Calculated properties

strained cells' levels (r2SCAN, without spin-orbit coupling) run on Th2Ni2InBi (I-42d, tetragonal), temperature: 900, bands: hse06, carriers: electrons, doping: 19 finished: electron deformation potential = 0.9 eV
DFT-r2SCAN run on Ta9Nb4O10 (P4/mmm) finished: magnetic moment = 0.00 μB per atom
DFT-r2SCAN run on Ga2SiAs (P-4m2, tetragonal) finished: transport spin polarization (negative if minority spins dominate) = 0.00 %, min. plasma freq. over all directions = 3.50 eV, largest principal plasma frequency = 4.96 eV, resistivity–MFP product = 19.4 10⁻¹⁶ Ω m², resistivity × electron MFP, best axis = 16.8 10⁻¹⁶ Ω m², ρλ figure of merit along the least favorable axis = 28.1 10⁻¹⁶ Ω m²
DFT-HSE06 run on ThSiO4 (P21/c, monoclinic) finished: calculated E_g (direct) = 7.02 eV